clean Cu(110) surface, reaction Hf(NMe2)4 → C8H23HfN4* + H* (by C-H scission; Hf(NMe2)4 = tetrakis(dimethylamido)hafnium) at a full inhibitor layer of aniline (bound by aniline → C6H6N* + ½ H2; 3.7 per nm²), 1.08 nm² cell, gas at 10 Pa | transition-state theory on r²SCAN+rVV10 (remark: not checked against measurements; with estimated vibrations) | Arrhenius Ea of the reaction from the adsorbed state at 250 °C: 1.17 eV | base-10 logarithm of the Arrhenius A factor for reaction from the adsorbed precursor state in s⁻¹ at 250 °C: 9.9 | log10(k/s⁻¹) from the adsorbed state at 250 °C: -1.4 | log10 of the back-reaction rate constant in s⁻¹ at 250 °C: 9.2 | log10 of the reaction probability per impingement at T = 250 °C: -14.0